r2SCAN+rVV10 predicts that MoO$_{2}$Cl$_{2}$ on 1 ML Cl-capped Si(111) (one Cl atop each top Si) (0.87 intact molecules per nm²) has a deformation energy of the surface of 0.00 eV, a deformation energy of the adsorbate of 0.00 eV, an interaction energy of the deformed adsorbate and surface of -0.31 eV, a nonlocal dispersion term of the adsorption energy of -0.22 eV, a zero-point energy change on adsorption of 0.01 eV and a highest harmonic wavenumber of the adsorbate of 1033 cm-1.

r2SCAN+rVV10 predicts that SiHMe3 adsorbed on Si0.5Ge0.5(100)-(2×1), with one Cl on each dimer atom (0.82 intact molecules per nm²) (remark: one random arrangement of the alloy) has a deformation energy of the surface of 0.00 eV, a deformation energy of the adsorbate of 0.00 eV, an interaction energy of the deformed adsorbate and surface of -0.27 eV and a nonlocal dispersion term of the adsorption energy of -0.20 eV.

r2SCAN+rVV10 gives SiH$_{4}$ on clean 4H-SiC(11$\bar{2}$0) (0.93 intact molecules per nm²) (remark: at best metastable, as a reacted form is lower in r2SCAN+rVV10) a deformation energy of the surface of 0.05 eV, a deformation energy of the adsorbate of 0.07 eV, an interaction energy of the deformed adsorbate and surface of -0.76 eV, a nonlocal dispersion term of the adsorption energy of -0.20 eV, a zero-point energy change on adsorption of 0.06 eV and a highest harmonic wavenumber of the adsorbate of 2272 cm-1.

r2SCAN+rVV10 gives pyridine adsorbed on bare α-MoO3(010) (0.77 intact molecules per nm²) a deformation energy of the surface of 0.02 eV, a deformation energy of the adsorbate of 0.01 eV, an interaction energy of the deformed adsorbate and surface of -0.38 eV and a nonlocal dispersion term of the adsorption energy of -0.22 eV.

r2SCAN+rVV10 predicts that SiH$_{2}$ adsorbate on TiN(111) capped with a saturated NH layer in place of the next N layer (1.08 intact molecules per nm²) (remark: an idealized termination) has a deformation energy of the surface of 2.82 eV, a deformation energy of the adsorbate of 0.10 eV, an interaction energy of the deformed adsorbate and surface of -6.07 eV, a nonlocal dispersion term of the adsorption energy of -0.22 eV, a zero-point energy change on adsorption of 0.22 eV and a highest harmonic wavenumber of the adsorbate of 2143 cm-1.

r2SCAN+rVV10 gives SiMe3(NMe2) adsorbed on α-cristobalite SiO2(101) with 4.9 F per nm² (0.61 intact molecules per nm²) a deformation energy of the surface of 1.59 eV, a deformation energy of the adsorbate of 0.34 eV, an interaction energy of the deformed adsorbate and surface of -2.51 eV and a nonlocal dispersion term of the adsorption energy of -0.47 eV.

r2SCAN+rVV10 gives CH$_{3}$F adsorbed on the hydroxylated anatase TiO$_{2}$ (001) surface (4.7 terminal OH nm⁻²) (0.78 intact molecules per nm²) (remark: the real surface's reconstruction is left out) a deformation energy of the surface of 0.02 eV, a deformation energy of the adsorbate of 0.01 eV, an interaction energy of the deformed adsorbate and surface of -0.44 eV, a nonlocal dispersion term of the adsorption energy of -0.10 eV, a zero-point energy change on adsorption of 0.03 eV and a highest harmonic wavenumber of the adsorbate of 3157 cm-1.

r2SCAN+rVV10 gives TaCl$_{5}$/fluorinated m-HfO$_{2}$($\bar{1}$11) (18.3 F nm⁻²) (0.76 intact molecules per nm²) (remark: partly dissociated, with a bond stretched by over 18%; the surface is metastable, as it has a lower form; a bond of the surface opens) a deformation energy of the surface of 1.96 eV, a deformation energy of the adsorbate of 1.34 eV, an interaction energy of the deformed adsorbate and surface of -4.50 eV, a nonlocal dispersion term of the adsorption energy of -0.42 eV, a zero-point energy change on adsorption of 0.03 eV and a highest harmonic wavenumber of the adsorbate of 417 cm-1.

r2SCAN+rVV10 gives NH$_{3}$/H(1 ML, fcc)/Ru(0001) (0.99 intact molecules per nm²) a deformation energy of the surface of 0.25 eV, a deformation energy of the adsorbate of 0.01 eV, an interaction energy of the deformed adsorbate and surface of -0.66 eV, a nonlocal dispersion term of the adsorption energy of -0.18 eV, a zero-point energy change on adsorption of 0.12 eV and a highest harmonic wavenumber of the adsorbate of 3567 cm-1.

r2SCAN+rVV10 gives HfCp2Me2 adsorbed on Co(0001), with a full layer of H in fcc hollows (1.19 intact molecules per nm²) a deformation energy of the surface of 0.00 eV, a deformation energy of the adsorbate of 0.00 eV, an interaction energy of the deformed adsorbate and surface of -0.66 eV and a nonlocal dispersion term of the adsorption energy of -0.59 eV.

r2SCAN+rVV10 predicts that NO adsorbed at the bare (110) facet of InP (0.68 intact molecules per nm²) (remark: a bond of the surface opens) has a deformation energy of the surface of 2.03 eV, a deformation energy of the adsorbate of 1.94 eV, an interaction energy of the deformed adsorbate and surface of -4.48 eV, a nonlocal dispersion term of the adsorption energy of -0.12 eV, a zero-point energy change on adsorption of 0.05 eV and a highest harmonic wavenumber of the adsorbate of 906 cm-1.

r2SCAN+rVV10 gives tetramethylethylenediamine adsorbed on hydroxylated α-Al2O3(0001), with 15.3 bridging OH per nm² (0.73 intact molecules per nm²) a deformation energy of the surface of 0.09 eV, a deformation energy of the adsorbate of 0.10 eV, an interaction energy of the deformed adsorbate and surface of -1.37 eV and a nonlocal dispersion term of the adsorption energy of -0.53 eV.